DFT results

Formula	Case	Method	Remark	Segregation energy at the most stable site, relative to a substitutional site in bulk Rh (negative = favorable segregation) [eV]
Mg impurity in the Σ5 (001) twist GB of fcc Rh	one solute atom per 0.72 nm²	GGA-PBEsol	the same calculation in r2SCAN missed its lab check	-0.49